Calculated properties

We ran r²SCAN+rVV10 on At6 Na1 Rb2 Sc1 (Fm3̄m, #225) and found that its electron DOS mass mde is 8.5 m_0, its conduction-band effective DOS at 300 K is 6.3e+20 cm^-3, its spacing of the two lowest CBs is 0.00 eV, its mh* is 1.0 m_0, its m*_DOS,h is 4.2 m_0 and its effective density of states in the valence band at 300 K is 2.2e+20 cm^-3.
We ran r²SCAN+rVV10 on K2 Li1 P1 S4 (Fddd, #70) and found that its electron DOS mass mde is 2.5 m_0, its conduction-band effective DOS at 300 K is 9.8e+19 cm^-3, its spacing of the two lowest CBs is 0.28 eV, its mh* is 1.6 m_0, its m*_DOS,h is 2.7 m_0 and its effective density of states in the valence band at 300 K is 1.1e+20 cm^-3.
When LaBiO4 (C2/c) is calculated with DFT (r2SCAN), the electron DOS mass mde is 0.45 m_0, the conduction-band effective DOS at 300 K is 7.6e+18 cm^-3, the spacing of the two lowest CBs is 1.05 eV, the mh* is 3.7 m_0, the m*_DOS,h is 5.9 m_0 and the effective density of states in the valence band at 300 K is 3.6e+20 cm^-3.
We ran r²SCAN+rVV10 on Cs3Y3PuS8 (R-3m) and found that its electron DOS mass mde is 6.2 m_0, its conduction-band effective DOS at 300 K is 3.9e+20 cm^-3, its energy difference from the first conduction band to the next with the same spin is 0.09 eV, its separation between the spin-up and spin-down conduction band minima is 1.14 eV, its mh* is 2.1 m_0 and its m*_DOS,h is 2.0 m_0.
We ran r²SCAN+rVV10 on C7H7Cl2CuNO (P-1) and found that its electron DOS mass mde is 14 m_0, its conduction-band effective DOS at 300 K is 1.3e+21 cm^-3, its energy difference from the first conduction band to the next with the same spin is 0.00 eV, its separation between the spin-up and spin-down conduction band minima is 0.36 eV, its mh* is 19 m_0 and its m*_DOS,h is 10 m_0.
We ran r²SCAN+U on H1 Mn2 O4 (Pmc2₁, #26) and found that its electron DOS mass mde is 7.8 m_0, its conduction-band effective DOS at 300 K is 5.5e+20 cm^-3, its energy difference from the first conduction band to the next with the same spin is 0.10 eV, its mh* is 4.0 m_0, its m*_DOS,h is 4.2 m_0 and its effective density of states in the valence band at 300 K is 2.1e+20 cm^-3.
We ran r²SCAN+rVV10 on C14H10BrNS (P-1) and found that its electron DOS mass mde is 4.0 m_0, its conduction-band effective DOS at 300 K is 2e+20 cm^-3, its spacing of the two lowest CBs is 0.07 eV, its mh* is 2.8 m_0, its m*_DOS,h is 3.2 m_0 and its effective density of states in the valence band at 300 K is 1.5e+20 cm^-3.
When Cs3 S3 Sc1 (C2/m, #12) is calculated with r²SCAN+rVV10, the electron DOS mass mde is 1.7 m_0, the conduction-band effective DOS at 300 K is 5.5e+19 cm^-3, the spacing of the two lowest CBs is 0.52 eV, the mh* is 3.4 m_0, the m*_DOS,h is 4.8 m_0 and the effective density of states in the valence band at 300 K is 2.6e+20 cm^-3.
We ran DFT (r2SCAN) on Ag1 Be2 Cl6 Na1 (C2/c, #15) and found that its electron DOS mass mde is 0.56 m_0, its conduction-band effective DOS at 300 K is 1e+19 cm^-3, its spacing of the two lowest CBs is 1.03 eV, its mh* is 12 m_0, its m*_DOS,h is 17 m_0 and its effective density of states in the valence band at 300 K is 1.8e+21 cm^-3.
When Ba1 Ho2 O5 Zn1 (Pnma, #62) is calculated with DFT (r2SCAN), the electron DOS mass mde is 0.89 m_0, the conduction-band effective DOS at 300 K is 2.1e+19 cm^-3, the spacing of the two lowest CBs is 0.00 eV, the mh* is 1.1 m_0, the m*_DOS,h is 1.8 m_0 and the effective density of states in the valence band at 300 K is 5.9e+19 cm^-3.
When SrGe(AsO4)2 (C2/m) is calculated with DFT (r2SCAN), the electron DOS mass mde is 0.46 m_0, the conduction-band effective DOS at 300 K is 8e+18 cm^-3, the spacing of the two lowest CBs is 2.11 eV, the mh* is 2.2 m_0, the m*_DOS,h is 3.6 m_0 and the effective density of states in the valence band at 300 K is 1.7e+20 cm^-3.
When Fe4 O15 Sr5 W1 (C2/m, #12) is calculated with r²SCAN+U, the electron DOS mass mde is 0.87 m_0, the conduction-band effective DOS at 300 K is 2e+19 cm^-3, the energy difference from the first conduction band to the next with the same spin is 0.68 eV, the separation between the spin-up and spin-down conduction band minima is 1.46 eV, the mh* is 0.92 m_0 and the m*_DOS,h is 1.9 m_0.
We ran DFT (r2SCAN) on zircon-type TaBO₄ and found that its electron DOS mass mde is 11 m_0, its conduction-band effective DOS at 300 K is 9.7e+20 cm^-3, its spacing of the two lowest CBs is 0.37 eV, its mh* is 2.0 m_0, its m*_DOS,h is 3.3 m_0 and its effective density of states in the valence band at 300 K is 1.5e+20 cm^-3.
We ran r²SCAN+rVV10 on C₁₄H₁₇NO₂S₃ (P1̄, #2) and found that its electron DOS mass mde is 8.5 m_0, its conduction-band effective DOS at 300 K is 6.2e+20 cm^-3, its spacing of the two lowest CBs is 0.03 eV, its mh* is 15 m_0, its m*_DOS,h is 9.8 m_0 and its effective density of states in the valence band at 300 K is 7.7e+20 cm^-3.
We ran r²SCAN+rVV10 on I1 Se2 Tl5 (I4/mcm, #140) and found that its electron DOS mass mde is 0.55 m_0, its conduction-band effective DOS at 300 K is 1e+19 cm^-3, its spacing of the two lowest CBs is 0.03 eV, its mh* is 0.36 m_0, its m*_DOS,h is 0.50 m_0 and its effective density of states in the valence band at 300 K is 8.8e+18 cm^-3.
When Hf2 La2 O7 (P2₁, #4) is calculated with DFT (r2SCAN), the electron DOS mass mde is 5.9 m_0, the conduction-band effective DOS at 300 K is 3.6e+20 cm^-3, the spacing of the two lowest CBs is 0.00 eV, the mh* is 10 m_0, the m*_DOS,h is 9.4 m_0 and the effective density of states in the valence band at 300 K is 7.2e+20 cm^-3.
We ran r²SCAN+U+rVV10 on Cl6 Cs1 Mg1 Mo1 (P312, #149) and found that its electron DOS mass mde is 8.4 m_0, its conduction-band effective DOS at 300 K is 6.2e+20 cm^-3, its energy difference from the first conduction band to the next with the same spin is 0.01 eV, its separation between the spin-up and spin-down conduction band minima is 0.35 eV, its mh* is 10 m_0 and its m*_DOS,h is 7.2 m_0.
We ran r²SCAN+rVV10 on Br6 Pb1 Pr1 Tl1 (P3̄1c, #163) and found that its electron DOS mass mde is 5.3 m_0, its conduction-band effective DOS at 300 K is 3e+20 cm^-3, its spacing of the two lowest CBs is 0.00 eV, its mh* is 0.98 m_0, its m*_DOS,h is 0.94 m_0 and its effective density of states in the valence band at 300 K is 2.3e+19 cm^-3.
When Ge1 N2 Sr1 (Pbca, #61) is calculated with DFT (r2SCAN), the electron DOS mass mde is 0.31 m_0, the conduction-band effective DOS at 300 K is 4.3e+18 cm^-3, the spacing of the two lowest CBs is 0.49 eV, the mh* is 2.4 m_0, the m*_DOS,h is 2.3 m_0 and the effective density of states in the valence band at 300 K is 8.8e+19 cm^-3.
We ran r²SCAN+rVV10 on Br1 Cl1 Sr2 Te1 (C2/m, #12) and found that its electron DOS mass mde is 0.82 m_0, its conduction-band effective DOS at 300 K is 1.9e+19 cm^-3, its spacing of the two lowest CBs is 0.35 eV, its mh* is 1.1 m_0, its m*_DOS,h is 2.9 m_0 and its effective density of states in the valence band at 300 K is 1.2e+20 cm^-3.
When Ce1 Pm3 S8 Tl4 (R3̄m, #166) is calculated with r²SCAN+rVV10, the electron DOS mass mde is 4.3 m_0, the conduction-band effective DOS at 300 K is 2.2e+20 cm^-3, the energy difference from the first conduction band to the next with the same spin is 0.00 eV, the separation between the spin-up and spin-down conduction band minima is 0.10 eV, the m*_DOS,h is 15 m_0 and the effective density of states in the valence band at 300 K is 1.5e+21 cm^-3.
When Ca2 Na3 S6 Ta1 (C2/m, #12) is calculated with DFT (r2SCAN), the electron DOS mass mde is 2.0 m_0, the conduction-band effective DOS at 300 K is 7.3e+19 cm^-3, the spacing of the two lowest CBs is 0.16 eV, the mh* is 1.1 m_0, the m*_DOS,h is 1.9 m_0 and the effective density of states in the valence band at 300 K is 6.8e+19 cm^-3.
When Ac1 Ag2 B1 Se4 (I222, #23) is calculated with DFT (r2SCAN), the electron DOS mass mde is 0.52 m_0, the conduction-band effective DOS at 300 K is 9.4e+18 cm^-3, the spacing of the two lowest CBs is 0.98 eV, the mh* is 0.38 m_0, the m*_DOS,h is 0.39 m_0 and the effective density of states in the valence band at 300 K is 6.1e+18 cm^-3.
When Ba1 F1 La1 Se2 (P4/nmm, #129) is calculated with r²SCAN+rVV10, the electron DOS mass mde is 0.91 m_0, the conduction-band effective DOS at 300 K is 2.2e+19 cm^-3, the spacing of the two lowest CBs is 0.57 eV, the mh* is 1.8 m_0, the m*_DOS,h is 5.1 m_0 and the effective density of states in the valence band at 300 K is 2.9e+20 cm^-3.
We ran r²SCAN+rVV10 on SbF5 (C2/c) and found that its electron DOS mass mde is 0.83 m_0, its conduction-band effective DOS at 300 K is 1.9e+19 cm^-3, its spacing of the two lowest CBs is 1.88 eV, its mh* is 17 m_0, its m*_DOS,h is 20 m_0 and its effective density of states in the valence band at 300 K is 2.2e+21 cm^-3.
When SrAg2F6 (Cmcm) is calculated with DFT (r2SCAN), the electron DOS mass mde is 24 m_0, the conduction-band effective DOS at 300 K is 3e+21 cm^-3, the energy difference from the first conduction band to the next with the same spin is 0.00 eV, the mh* is 15 m_0, the m*_DOS,h is 9.9 m_0 and the effective density of states in the valence band at 300 K is 7.9e+20 cm^-3.
When Br2 Zr1 (P1̄, #2) is calculated with r²SCAN+rVV10, the electron DOS mass mde is 4.8 m_0, the conduction-band effective DOS at 300 K is 2.7e+20 cm^-3, the energy difference from the first conduction band to the next with the same spin is 0.19 eV, the mh* is 5.8 m_0, the m*_DOS,h is 7.6 m_0 and the effective density of states in the valence band at 300 K is 5.3e+20 cm^-3.
When I1 Ni1 O6 Sc1 (P3̄1c, #163) is calculated with DFT (r2SCAN), the electron DOS mass mde is 1.9 m_0, the conduction-band effective DOS at 300 K is 6.7e+19 cm^-3, the energy difference from the first conduction band to the next with the same spin is 0.32 eV, the mh* is 4.2 m_0, the m*_DOS,h is 9.9 m_0 and the effective density of states in the valence band at 300 K is 7.8e+20 cm^-3.
When NaTiP2O7 (P21/c) is calculated with r²SCAN+U, the electron DOS mass mde is 8.1 m_0, the conduction-band effective DOS at 300 K is 5.8e+20 cm^-3, the energy difference from the first conduction band to the next with the same spin is 0.00 eV, the separation between the spin-up and spin-down conduction band minima is 0.64 eV, the mh* is 15 m_0 and the m*_DOS,h is 10 m_0.
We ran r²SCAN+rVV10 on CuPt-ordered In₂AsP and found that its electron DOS mass mde is 0.044 m_0, its conduction-band effective DOS at 300 K is 2.3e+17 cm^-3, its spacing of the two lowest CBs is 0.88 eV, its mh* is 0.41 m_0, its m*_DOS,h is 0.99 m_0 and its effective density of states in the valence band at 300 K is 2.5e+19 cm^-3.
When Ca3 Cr1 N4 (Pbca, #61) is calculated with DFT (r2SCAN), the electron DOS mass mde is 2.3 m_0, the conduction-band effective DOS at 300 K is 9e+19 cm^-3, the spacing of the two lowest CBs is 0.00 eV, the mh* is 5.4 m_0, the m*_DOS,h is 8.7 m_0 and the effective density of states in the valence band at 300 K is 6.4e+20 cm^-3.
We ran DFT (r2SCAN) on K1 O2 Pr1 (R3̄m, #166) and found that its electron DOS mass mde is 1.6 m_0, its conduction-band effective DOS at 300 K is 4.9e+19 cm^-3, its spacing of the two lowest CBs is 2.15 eV, its mh* is 2.8 m_0, its m*_DOS,h is 8.1 m_0 and its effective density of states in the valence band at 300 K is 5.8e+20 cm^-3.